formula; space group; system; method; cleavage energy Ecl [J/m²]
Mo3WSe4Te4; Cm, monoclinic; ultrathin sheet, thickness of 2 layers; r2SCAN+D3(BJ); 0.52